Computed values

MnTcF6 (P2/c); r2SCAN with spin-orbit coupling; weak ferromagnetic moment per magnetic atom: 0.181 μ_B; canting angle: 2.83 deg